1. a-InGaZnO (In:Ga:Zn = 1:3:2), Zn atom (neighbours O at 1.92, 1.92, 1.96 and 2.00 Å; nearest metal Zn at 2.80 Å; 2.57 Å from the defect) at an O vacancy (charge +1; the missing O was bonded to 2 In, 1 Ga and 1 Zn; nearest metals In at 1.7 Å, Ga at 1.8 Å, Zn at 2.6 Å, In at 2.6 Å and Ga at 3.7 Å): HSE06 on r2SCAN geometries (remark: not checked against measurements; a learned potential made the glass; the isotropic part lacks core polarization; this form is never the stable one in HSE06) isotropic ⁶⁷Zn hyperfine coupling -8.7 MHz, principal ⁶⁷Zn hyperfine value (smallest in size) -7.6 MHz, principal ⁶⁷Zn hyperfine value (middle in size) -8.9 MHz, principal ⁶⁷Zn hyperfine value (largest in size) -9.5 MHz
2. amorphous InGaZnO4 of low density (5.53 g/cm³), Zn atom (neighbours O at 1.88, 1.94, 2.05 and 2.06 Å; nearest metal Zn at 2.91 Å; 4.56 Å from the defect) at an O vacancy (charge +1; the missing O was bonded to 1 In and 2 Ga; nearest metals Ga at 1.7 Å, In at 2.2 Å, Ga at 2.5 Å, Zn at 3.0 Å and Ga at 3.5 Å): LAK on r2SCAN geometries (remark: not checked against measurements; a learned potential made the glass; it may ionize in a larger cell; the isotropic part lacks core polarization; this form is never the stable one in HSE06) isotropic ⁶⁷Zn hyperfine coupling 21.8 MHz, principal ⁶⁷Zn hyperfine value (smallest in size) 21.0 MHz, principal ⁶⁷Zn hyperfine value (middle in size) 21.2 MHz, principal ⁶⁷Zn hyperfine value (largest in size) 23.2 MHz
3. amorphous Ga-Zn oxide (Ga:Zn = 5:1), Zn atom (neighbours O at 1.92, 1.92, 2.01 and 2.14 Å; H at 1.86 Å; nearest metal Ga at 2.88 Å; 1.86 Å from the defect) at interstitial H (charge 0; as H on metal; nearest metals Zn at 1.9 Å, Ga at 1.9 Å, Ga at 2.2 Å, Ga at 2.9 Å and Zn at 2.9 Å): r²SCAN (remark: a learned potential made the glass; the isotropic part lacks core polarization; this form is never the stable one in HSE06) isotropic ⁶⁷Zn hyperfine coupling -23.2 MHz, principal ⁶⁷Zn hyperfine value (smallest in size) -12.6 MHz, principal ⁶⁷Zn hyperfine value (middle in size) -26.4 MHz, principal ⁶⁷Zn hyperfine value (largest in size) -30.5 MHz
4. amorphous In-Ga-Zn oxide (In:Ga:Zn = 1:2:1), Zn atom (neighbours O at 1.89, 1.90, 1.93 and 2.10 Å; nearest metal Ga at 3.06 Å; 4.76 Å from the defect) at an O vacancy (charge +1; the missing O was bonded to 1 In, 1 Ga and 1 Zn; nearest metals In at 1.9 Å, Zn at 2.0 Å, Ga at 2.6 Å, Ga at 3.7 Å and Ga at 3.9 Å): HSE06 on r2SCAN geometries (remark: not checked against measurements; a learned potential made the glass; the isotropic part lacks core polarization; this form is never the stable one in HSE06) isotropic ⁶⁷Zn hyperfine coupling 5.5 MHz, principal ⁶⁷Zn hyperfine value (smallest in size) 4.8 MHz, principal ⁶⁷Zn hyperfine value (middle in size) 5.2 MHz, principal ⁶⁷Zn hyperfine value (largest in size) 6.5 MHz
5. amorphous gallium zinc oxide with an atomic Ga:Zn ratio of 1:2, Zn atom (neighbours O at 1.96, 1.99, 1.99 and 2.00 Å; nearest metal Zn at 2.72 Å; 4.19 Å from the defect) at an O vacancy holding one H (charge 0; as H on metal; the missing O was bonded to 1 Ga and 3 Zn; nearest metals Zn at 1.7 Å, Zn at 1.9 Å, Zn at 2.3 Å, Ga at 2.7 Å and Zn at 3.3 Å): r²SCAN (remark: not checked against measurements; a learned potential made the glass; the isotropic part lacks core polarization; this form is never the stable one in HSE06) isotropic ⁶⁷Zn hyperfine coupling 21.8 MHz, principal ⁶⁷Zn hyperfine value (smallest in size) 20.7 MHz, principal ⁶⁷Zn hyperfine value (middle in size) 21.0 MHz, principal ⁶⁷Zn hyperfine value (largest in size) 23.9 MHz
6. amorphous In-Zn oxide (In:Zn = 1:2), Zn atom (neighbours O at 1.90, 1.90, 2.00 and 2.05 Å; nearest metal Zn at 2.54 Å; 3.83 Å from the defect) at interstitial H (charge 0; as H on metal; nearest metals Zn at 2.2 Å, In at 2.5 Å, In at 2.6 Å, In at 2.9 Å and Zn at 3.0 Å): LAK on r2SCAN geometries (remark: a learned potential made the glass; the structure isn't a minimum in HSE06; the isotropic part lacks core polarization; this form is never the stable one in HSE06) isotropic ⁶⁷Zn hyperfine coupling 6.5 MHz, principal ⁶⁷Zn hyperfine value (smallest in size) 5.3 MHz, principal ⁶⁷Zn hyperfine value (middle in size) 5.6 MHz, principal ⁶⁷Zn hyperfine value (largest in size) 8.5 MHz
7. a-InGaZnO (In:Ga:Zn = 2:1:2), Zn atom (neighbours O at 1.91, 1.95, 2.03 and 2.03 Å; H at 1.78 Å; nearest metal In at 2.91 Å; 1.78 Å from the defect) at an O vacancy holding two H (charge +1; as two H on metals; the missing O was bonded to 3 In and 1 Zn; nearest metals In at 2.0 Å, Zn at 2.1 Å, In at 2.3 Å, In at 2.5 Å and Zn at 3.6 Å): HSE06 on r2SCAN geometries (remark: a learned potential made the glass; the structure isn't a minimum in HSE06; the isotropic part lacks core polarization; this form is never the stable one in HSE06) isotropic ⁶⁷Zn hyperfine coupling -54.6 MHz, principal ⁶⁷Zn hyperfine value (smallest in size) -37.6 MHz, principal ⁶⁷Zn hyperfine value (middle in size) -59.7 MHz, principal ⁶⁷Zn hyperfine value (largest in size) -66.6 MHz
8. amorphous gallium zinc oxide with an atomic Ga:Zn ratio of 1:5, Zn atom (neighbours O at 1.92, 1.98, 2.01, 2.22 and 2.41 Å; nearest metal Ga at 2.93 Å; 2.65 Å from the defect) at interstitial H (charge 0; as H on metal; nearest metals Zn at 1.8 Å, Zn at 1.8 Å, Zn at 2.7 Å, Zn at 2.9 Å and Zn at 2.9 Å): r²SCAN (remark: a learned potential made the glass; the isotropic part lacks core polarization; this form is never the stable one in HSE06) isotropic ⁶⁷Zn hyperfine coupling -7.6 MHz, principal ⁶⁷Zn hyperfine value (smallest in size) -7.4 MHz, principal ⁶⁷Zn hyperfine value (middle in size) -7.6 MHz, principal ⁶⁷Zn hyperfine value (largest in size) -7.7 MHz
9. amorphous In-Ga-Zn oxide (In:Ga:Zn = 1:1:4), Zn atom (neighbours O at 1.93, 1.95 and 1.99 Å; nearest metal Zn at 2.89 Å; 1.93 Å from the defect) at an O vacancy (charge +1; the missing O was bonded to 4 Zn; nearest metals Zn at 1.8 Å, Zn at 1.9 Å, Zn at 2.0 Å, Zn at 2.3 Å and Ga at 3.5 Å): r²SCAN (remark: not checked against measurements; a learned potential made the glass; the isotropic part lacks core polarization; this form is never the stable one in HSE06) isotropic ⁶⁷Zn hyperfine coupling 90.0 MHz, principal ⁶⁷Zn hyperfine value (smallest in size) 81.0 MHz, principal ⁶⁷Zn hyperfine value (middle in size) 84.0 MHz, principal ⁶⁷Zn hyperfine value (largest in size) 104 MHz
10. amorphous gallium zinc oxide with an atomic Ga:Zn ratio of 1:1, Zn atom (neighbours O at 1.93, 1.95, 1.98 and 2.11 Å; H at 2.21 Å; nearest metal Ga at 2.98 Å; 2.21 Å from the defect) at interstitial H (charge 0; as H on metal; nearest metals Zn at 1.8 Å, Zn at 1.9 Å, Zn at 2.2 Å, Zn at 2.6 Å and Zn at 2.8 Å): HSE06 on r2SCAN geometries (remark: a learned potential made the glass; the structure isn't a minimum in HSE06; the isotropic part lacks core polarization; this form is never the stable one in HSE06) isotropic ⁶⁷Zn hyperfine coupling -19.3 MHz, principal ⁶⁷Zn hyperfine value (smallest in size) -16.6 MHz, principal ⁶⁷Zn hyperfine value (middle in size) -20.0 MHz, principal ⁶⁷Zn hyperfine value (largest in size) -21.3 MHz
11. a-InGaZnO (In:Ga:Zn = 5:1:6), Zn atom (neighbours O at 1.98, 2.02 and 2.05 Å; H at 1.89 Å; nearest metal Zn at 2.82 Å; 1.89 Å from the defect) at an O vacancy holding two H (charge +1; as two H on metals; the missing O was bonded to 4 Zn; nearest metals Zn at 1.8 Å, Zn at 1.9 Å, Zn at 1.9 Å, Zn at 2.1 Å and Ga at 3.5 Å): r²SCAN (remark: a learned potential made the glass; the structure isn't a minimum in HSE06; the isotropic part lacks core polarization; this form is never the stable one in HSE06) isotropic ⁶⁷Zn hyperfine coupling -9.9 MHz, principal ⁶⁷Zn hyperfine value (smallest in size) -2.0 MHz, principal ⁶⁷Zn hyperfine value (middle in size) -13.0 MHz, principal ⁶⁷Zn hyperfine value (largest in size) -14.7 MHz
12. amorphous indium zinc oxide with an atomic In:Zn ratio of 1:3, Zn atom (neighbours O at 1.90, 1.95, 2.03 and 2.14 Å; H at 2.02 Å; nearest metal Zn at 2.83 Å; 2.02 Å from the defect) at interstitial H (charge 0; as H on metal; nearest metals Zn at 1.7 Å, Zn at 2.0 Å, Zn at 2.0 Å, Zn at 2.7 Å and Zn at 3.1 Å): LAK on r2SCAN geometries (remark: a learned potential made the glass; the structure isn't a minimum in HSE06; the isotropic part lacks core polarization; this form is never the stable one in HSE06) isotropic ⁶⁷Zn hyperfine coupling -19.7 MHz, principal ⁶⁷Zn hyperfine value (smallest in size) -17.0 MHz, principal ⁶⁷Zn hyperfine value (middle in size) -18.4 MHz, principal ⁶⁷Zn hyperfine value (largest in size) -23.6 MHz
13. a-InGaZnO (In:Ga:Zn = 1:3:6), Zn atom (neighbours O at 1.96, 2.04, 2.12 and 2.19 Å; H at 1.70 Å; nearest metal Zn at 2.86 Å; 1.7 Å from the defect) at interstitial H (charge 0; as H on metal; nearest metals Zn at 1.7 Å, Zn at 1.7 Å, Zn at 2.6 Å, Zn at 3.3 Å and Ga at 3.4 Å): HSE06 on r2SCAN geometries (remark: a learned potential made the glass; the structure isn't a minimum in HSE06; the isotropic part lacks core polarization; this form is never the stable one in HSE06) isotropic ⁶⁷Zn hyperfine coupling 36.2 MHz, principal ⁶⁷Zn hyperfine value (smallest in size) 30.0 MHz, principal ⁶⁷Zn hyperfine value (middle in size) 33.1 MHz, principal ⁶⁷Zn hyperfine value (largest in size) 45.5 MHz
14. amorphous Ga-Zn oxide (Ga:Zn = 2:1), Zn atom (neighbours O at 1.92, 1.97, 2.00 and 2.02 Å; nearest metal Zn at 3.08 Å; 4.44 Å from the defect) at an O vacancy (charge +1; the missing O was bonded to 2 Ga and 1 Zn; nearest metals Ga at 1.9 Å, Zn at 2.3 Å, Ga at 2.4 Å, Ga at 2.9 Å and Ga at 3.3 Å): HSE06 on r2SCAN geometries (remark: not checked against measurements; a learned potential made the glass; the isotropic part lacks core polarization; this form is never the stable one in HSE06) isotropic ⁶⁷Zn hyperfine coupling 20.3 MHz, principal ⁶⁷Zn hyperfine value (smallest in size) 19.4 MHz, principal ⁶⁷Zn hyperfine value (middle in size) 19.6 MHz, principal ⁶⁷Zn hyperfine value (largest in size) 21.9 MHz
15. a-InGaZnO (In:Ga:Zn = 4:1:1), Zn atom (neighbours O at 1.92, 1.93, 1.97 and 2.13 Å; nearest metal Zn at 3.09 Å; 2.26 Å from the defect) at interstitial H (charge 0; as H on metal; nearest metals Zn at 1.8 Å, Zn at 2.3 Å, Zn at 2.3 Å, Ga at 2.3 Å and Ga at 2.5 Å): HSE06 on r2SCAN geometries (remark: a learned potential made the glass; the structure isn't a minimum in HSE06; the isotropic part lacks core polarization; this form is never the stable one in HSE06) isotropic ⁶⁷Zn hyperfine coupling -13.2 MHz, principal ⁶⁷Zn hyperfine value (smallest in size) -12.2 MHz, principal ⁶⁷Zn hyperfine value (middle in size) -13.5 MHz, principal ⁶⁷Zn hyperfine value (largest in size) -13.9 MHz